Formula	Space group	Case	Functional	Mean outward shift of the defect site's first shell of neighbours [Å]	Largest shift of a host atom [Å]
TiVRuC	P3̄m1	neutral Ti vacancy, supercell size: 32 atoms	GGA-PBEsol	0.022	0.116
Sc₃AlGa₂N₆	C2/m	neutral Sc vacancy (site 2 of 2), supercell size: 36 atoms	GGA-PBE	0.112	0.135
InAl₃C₃	P6̄m2	neutral antisite Al on the In sublattice, supercell size: 28 atoms	r²SCAN	-0.211	0.211
In₃Al₅Sb₈	Pm	neutral antisite Al on the Sb sublattice (site 8 of 8), supercell size: 32 atoms	GGA-PBEsol	-0.102	0.173
MgZn₅S₄Te₂	P3m1	neutral Zn vacancy (site 5 of 5), supercell size: 36 atoms	GGA-PBEsol	0.021	0.321
TiSnS3Se	P3m1	neutral S vacancy (site 2 of 3), 24-atom cell	PBE+D3(BJ)	0.262	0.263
InAu7O4	C2/m	neutral Au vacancy (site 4 of 4), 36-atom cell	GGA-PBE	-0.016	0.089
Hg8S3Se3Te2	P3m1	neutral Se-on-S antisite (site 1 of 3), 48-atom cell	DFT-LDA	0.090	0.137